Simulation summary

Y2IrSi [Amm2], ε_[001] = -1%, uniaxial by HISS => density of states N(E) averaged over approximately EF ± 0.2 eV 0.444 states/eV per atom, mean carrier speed at the Fermi energy 4.101 10⁵ m/s, strain energy 0.584 meV per atom, tension-positive uniaxial stress -0.888 GPa
In6BiSbTe4 [C2/m] by HSE06 => density of states N(E) averaged over approximately EF ± 0.4 eV 0.285 states/eV per atom
KTlI2 [R3m], +4.5% uniaxial strain along [11-20] by r2SCAN (remark: without LO-TO splitting) => highest phonon wavenumber at q = 0 (without LO–TO splitting) 106 cm^-1
LiAgSe [P63/mmc] by PET-MAD-S 1.6 (machine-learned potential) => formation enthalpy -0.64 eV atom⁻¹